[r2SCAN+rVV10] RbPt2Se3 (#166): magnetic moment = 0.0 μ_B/atom
[r2SCAN] CsGaCr2O8 (#164): magnetic moment = 0.0 μ_B/atom
[HSE06] calcium metaborate-I: magnetic moment = 0.0 μ_B/atom
[HSE06] MgAlBO4 (#62): magnetic moment = 0.0 μ_B/atom
[LDA] LiHg2In (#225): magnetic moment = 0.0 μ_B/atom
[r2SCAN] WAl3B8 (#166): magnetic moment = 0.0 μ_B/atom
[PBEsol] CaMgPt (#139): magnetic moment = 0.0 μ_B/atom
[r2SCAN+rVV10] Cd2AuAlTe4 (#121): magnetic moment = 0.0 μ_B/atom
[PBE] Li2Pd2Sn (#166): magnetic moment = 0.0 μ_B/atom
[r2SCAN+rVV10] Ag2MnHfS4 (#6): magnetic moment = 0.0 μ_B/atom
[r2SCAN] BHS2 (#9): magnetic moment = 0.0 μ_B/atom
[r2SCAN] SrYSi2 (Amm2): magnetic moment = 0.1 μ_B/atom
[r2SCAN+rVV10] BaCo2P2 (#139) (remark: the magnetic order is undecided): magnetic moment = 0.2 μ_B/atom
[r2SCAN] CeRuAsN (#129): magnetic moment = 0.0 μ_B/atom
[r2SCAN] YMgPdSn (#216): magnetic moment = 0.0 μ_B/atom
[r2SCAN] InTe2 (#164): magnetic moment = 0.0 μ_B/atom